Within r²SCAN-L, A15 Nb₃Sn (space group Pm3̄n, no. 223) (remark: doubtful: the cells may differ in a second way, such as a distortion that only some of them made, so their differences needn't come from the stated change) is found to have a density of states within about 0.2 eV of the Fermi level of 1.460 states/eV per atom.
Within r²SCAN+D3(BJ), C₆H₈N₂ (space group P2₁/c, no. 14) (at 4.5 GPa) is found to have a lowest optical phonon at the zone centre (negative if imaginary) of 96.72 cm⁻¹.
Within SevenNet-0 (machine-learned potential), Hf4Si2CO (space group P-3m1) (remark: doubtful: it relaxed to a cell whose proportions differ from the given one's by over 8%) is found to have a shear modulus (Hill average) of 64.81 GPa, a Young's modulus (Hill average) of 170.5 GPa, an elastic constant C11 of 237.1 GPa, an elastic constant C12 of 126.5 GPa, an elastic constant C13 of 124.1 GPa and an elastic constant C33 of 179.2 GPa.
SrCd₂YTe₄ (space group Imma, no. 74) (Imma order with 62% unlike pairs) was studied in MACE-MPA-0 (machine-learned potential), where its energy of formation equals -0.93 eV/atom.
YLuBi (space group P4/nmm) was studied in LDA, where its density of states within about 0.2 eV of the Fermi level equals 0.805 states/eV per atom.
Within AM05, CoCu₃Al (space group I4mm, no. 107) (remark: doubtful: it includes the strain energy of another functional's geometry) is found to have an energy of formation of 0.01 eV/atom.
Within PBEsol, Y₃CoScS₇ (space group P6₃, no. 173) is found to have a density of 4.111 g/cm³, a mean distance to the nearest neighbour of 2.451 Å, a lattice constant a of 9.381 Å, a lattice constant c of 6.308 Å and a mean distance from the Sc site to its 4 nearest neighbours of 2.392 Å.
Hf3Ir4Si4 (space group Immm) was studied in SevenNet-l3i5 (machine-learned potential), where its volume equals 15.8 Å³/atom.
Cd₂ZnSSe₂ (space group Cmc2₁, no. 36) was studied in GW (G0W0@r²SCAN), where its calculated smallest direct gap equals 2.065 eV.
Within r2SCAN, CaIn5O8 (space group F-43m) (at 15 GPa) is found to have a density of states within about 0.4 eV of the Fermi level of 0.081 states/eV per atom.
Within HSE06, Pd3Cu2In2 (space group R-3m) (-0.5% biaxial strain in the (0001) plane) is found to have a density of states within about 0.2 eV of the Fermi level of 0.283 states/eV per atom, an energy relative to the unstrained cell of 0.667 meV/atom and a mean in-plane stress, positive in tension of -1.336 GPa.
Within LDA, LiZrRhSi (space group F-43m) is found to have a Poisson's ratio (Hill average) of 0.293, a longitudinal speed of sound in a polycrystal of 6.392 km/s, a transverse speed of sound in a polycrystal of 3.461 km/s and an elastic Debye temperature of 475.5 K.
Within rev-vdW-DF2, Cr₂Ga₂SeS₅ (space group Cm, no. 8) (spins ferromagnetic) is found to have a largest spin moment on one atom of 2.875 μB.
Within r2SCAN, WMo11 (space group Immm) (+5.4% shear strain between [001] and [010]) is found to have a mean distance to the nearest neighbour of 2.662 Å, a shortest distance from W to its first shell of neighbours of 2.669 Å and a longest distance from W to its first shell of neighbours of 2.802 Å.
Within PET-OMat-S (machine-learned potential), Ni₂AuCuSn₄ (space group P3̄m1, no. 164) is found to have an energy of formation of -0.19 eV/atom.
Within PBEsol, AgSmO₂ (space group R3̄m, no. 166) is found to have an energy of formation of -1.93 eV/atom.
Within PBEsol, LaRhSi₂ (space group Cmcm, no. 63) (+1% uniaxial strain along [010]) is found to have a volume of 18.9 Å³/atom.
AuF₃ (space group C2/m, no. 12) (on the lattice of CuF3) was studied in r²SCAN+D3(BJ) (remark: doubtful: a missing or small moment may come from starting with too little spin, or none), where its density of states within about 0.2 eV of the Fermi level equals 0.332 states/eV per atom.
Hf₆SnBi₂ (space group P6̄2c, no. 190) was studied in r2SCAN, where its density of states within about 0.4 eV of the Fermi level equals 0.579 states/eV per atom.
Within r2SCAN, Np₂Te₅ (space group P4₂/nmc, no. 137) (+1.5% uniaxial strain along [110], other dimensions held) is found to have a density of states within about 0.4 eV of the Fermi level of 0.905 states/eV per atom, a spin polarisation near the Fermi level of 50.90 %, a largest spin moment on one atom of 3.674 μB, an energy relative to the unstrained cell of 1.720 meV/atom and a uniaxial stress, positive in tension of 1.133 GPa.
Within PBEsol, Ag₂AlBiO₄ (space group P2/m, no. 10) is found to have an elastic Debye temperature of 305.7 K.
Within HSE12s, PbHg₃STe₃ (space group Pmm2, no. 25) is found to have a calculated smallest direct gap of 1.432 eV.
Within SevenNet-0 (machine-learned potential), Li₂ZnSiTe₄ (space group P1, no. 1) is found to have a volume of 28.9 Å³/atom.
Within PBEsol, In2Al2As3Sb (space group Fmm2) is found to have a mean electron mass of 0.05 m_e.
Within PBEsol, Sc₂Hf₅ZrN₈ (space group I4/mmm, no. 139) (at 4 GPa) is found to have a density of states within about 0.4 eV of the Fermi level of 0.278 states/eV per atom.
NbAg₄ (space group I4/m, no. 87) was studied in HSE06, where its calculated band gap equals 0.00 eV.
Within r²SCAN+SOC, Ba₄Pd₄Li₃AuZn₄ (space group R3m, no. 160) is found to have a calculated band gap of 0.00 eV.
Within PBEsol, Co₄Pd₃Ni₃ (space group P3m1, no. 156) (+1% uniaxial strain along [11-20]) is found to have a mean transverse strain of -0.303 %.
Within PBEsol, TaMnPt₂ (space group I4/mmm, no. 139) is found to have a net moment of 0.67 μB/atom.
Hf₈Ni₄As₃P (space group Cm, no. 8) (-0.75% biaxial strain in the (001) plane) was studied in r2SCAN, where its lattice constant a equals 10.38 Å, its lattice constant b equals 7.208 Å, its lattice constant c equals 7.630 Å, its density equals 11.95 g/cm³, its mean distance to the nearest neighbour equals 2.499 Å and its shortest distance from Ni to its first shell of neighbours equals 2.300 Å.
Within LDA, WMoCo₆ (space group P6̄m2, no. 187) (remark: doubtful: it includes the strain energy of another functional's geometry) is found to have an energy of formation of -0.12 eV/atom.
SiS2 (space group I4/mcm) (on the lattice of SiSe2) was studied in r²SCAN+D3(BJ), where its hole mass (harmonic mean over directions) equals 1.988 m_e.